DFT results

PuGeI6 (space group C2/m, #12)
functional: r²SCAN+rVV10
mean Bader charge (Pu): 1.80 e
mean Bader charge (Ge): 0.79 e
mean Bader charge (I): -0.43 e